DFT results

Q: What does r2SCAN+rVV10 give for the reaction Hf-N-H* + Ti(NMe2)4 → Hf-N-Ti(NMe2)3* + HNMe2 (next cycle's ligand exchange; following N-H* + HfCl4 → N-HfCl3* + HCl and then N-HfCl3* + NH3 → N-HfCl2(NH2)* + HCl and then N-HfCl2(NH2)* + NH3 → N-HfCl(NH2)2* + HCl and then N-HfCl(NH2)2* + NH3 → N-Hf(NH2)3* + HCl; the grafted Hf is bonded to one N and two NH2 of the surface) on β-Si3N4(0001) bearing 6.0 NH2 groups and 6.0 NH groups per nm² (1.50 nm² surface cell) (remark: this method missed its lab check on barriers)?
A: The activation barrier relative to the adsorbed state is 0.71 eV, the transition-state energy relative to the separated reactants is -0.12 eV, the reverse activation energy from the adsorbed products is 0.78 eV and the effective energy barrier including the desorption step (largest climb from any state to any later state) is 0.71 eV.

Task: estimate the r2SCAN+rVV10 result for the reaction Si2H6(g) + H* → Si2H5* + H2(g) (exchange with a surface group; the molecule's Si atom gives one of its own H atoms to the leaving group, and takes the surface's) at a surface Si atom at a step's edge on stepped Si(001)-2x1:H surface, SB steps, no rebonding at the edge (4.73 nm² surface cell) (remark: not checked against measurements).
Answer: activation barrier relative to the adsorbed state 2.11 eV, transition-state energy relative to the separated reactants 1.80 eV, reverse activation energy from the adsorbed products 1.95 eV and effective energy barrier including the desorption step (largest climb from any state to any later state) 2.11 eV

Q: What does ωB97M-V//r2SCAN+rVV10 give for the reaction Mo(CO)6 → Mo(CO)5* + CO on F-terminated amorphous SiO2 (4.1 F nm⁻²) (1.45 nm² supercell) (remark: r2SCAN+rVV10 missed its lab check on barriers; one patch of a glass that a learned potential made; the saddle may be that of another motion; the slab has a lower form)?
A: The activation energy from the adsorbed state is 1.47 eV and the transition-state energy relative to the separated reactants is 0.79 eV.

Q: What does rev-vdW-DF2//r2SCAN+rVV10 give for the etch step (*Si)2GeF2 + HF(g) → (*Si)GeF3 + *SiH (HF breaking the Ge-Si back bond; once the site has reacted with 1 F2) on (100)-(2×1) Si0.5Ge0.5 with one F on each dimer atom (initial first coordination shell of one Ge: F at 1.72, 1.77 Å and Si at 2.39, 2.40 Å, in-plane cell area 1.22 nm²) (remark: r2SCAN+rVV10 missed its lab check on barriers; one random arrangement of the alloy)?
A: The activation barrier relative to the adsorbed state is 1.86 eV, the transition-state energy relative to the separated reactants is 1.41 eV and the reverse activation barrier, E_a,rev is 1.59 eV.

Q: What does rev-vdW-DF2//r2SCAN+rVV10 give for the reaction C2H5O* → C2H4 + O* + H* at a full inhibitor layer of ethanol (bound by EtOH + OH* → C2H5O* + H2O; 4.5 per nm²) on hydroxylated monoclinic ZrO2(-111), with 4.5 bridging OH per nm² (1.33 nm² cell) (remark: r2SCAN+rVV10 missed its lab check on layers' densities and losses)?
A: The activation energy is 1.68 eV, the ΔE_r (products adsorbed on the surface) is 0.95 eV, the ΔE_r (gaseous product desorbed) is 1.24 eV and the desorption energy of the gaseous by-product is 0.29 eV.

Q: What does HSE06-D3(BJ)//r2SCAN+rVV10 give for the reaction OH* + aniline → NHPh* + H2O (surface group's replacement) on hydroxylated bixbyite Y2O3(111) surface with a bridging OH density of 3.1 nm⁻² (1.94 nm² surface cell) (remark: not checked against measurements; a higher saddle may lie on the way; the product isn't quite the equation's)?
A: The activation barrier relative to the adsorbed state is 1.00 eV, the transition-state energy relative to the separated reactants is -0.68 eV, the reverse activation energy from an intermediate is 0.33 eV and the effective energy barrier including the desorption step (largest climb from any state to any later state) is 2.11 eV.

Q: What does optB88-vdW//r2SCAN+rVV10 give for the reaction O-H* + Mo(PhEt)2 → O-Mo(PhEt)(PhEt·H)* (Mo(PhEt)2 = bis(ethylbenzene)molybdenum) at a full inhibitor layer of acetylacetone (enol) (bound by Hacac + OH* → C5H7O2* + H2O; 3.6 per nm²) on amorphous Al2O3 surface bearing 7.2 OH groups per nm² (1.11 nm² supercell) (remark: not checked against measurements; a higher saddle may lie on the way; crowded by its periodic images; one patch of a glass that a learned potential made; the slab has a lower form)?
A: The activation energy from the adsorbed state is 4.74 eV.

Q: What does HSE06-D3(BJ)//r2SCAN+rVV10 give for the ligand transfer Cl* + H(Me2amd) → Me2amd* + HCl (Me2amd = N,N'-dimethylacetamidinate), which hands Me2amd to a top Zn atom (originally bonded to 4 Cl) on δ-ZnCl2(100) surface (1.82 nm² surface cell) (remark: r2SCAN+rVV10 missed its lab check on barriers; a lower path may exist; no saddle was found; other bonds change too; the product has a lower form)?
A: The activation barrier relative to the adsorbed state is 2.73 eV.